{"formula": "H at an interstitial site in amorphous Sn-Zn oxide (Sn:Zn = 1:1 at. ratio)", "case": "155-atom supercell, sample 2", "xc": "HISS", "remark": "a learned potential made the glass; the activation energy is too high, to judge by measurements on In-Ga-Zn oxides", "long-range diffusion barrier relative to the most stable site, q = +1 [eV]": 1.26}
{"formula": "oxygen vacancy in amorphous Ga–Zn–O (Ga:Zn = 5:1)", "case": "174-atom supercell, sample 5", "xc": "HSE06 (relaxed in HSE06)", "remark": "a learned potential made the glass; not checked against measurements; the highest saddle's energy is only estimated; corrected for the glass's own relaxation", "long-range diffusion barrier relative to the most stable site, q = +2 [eV]": 1.40}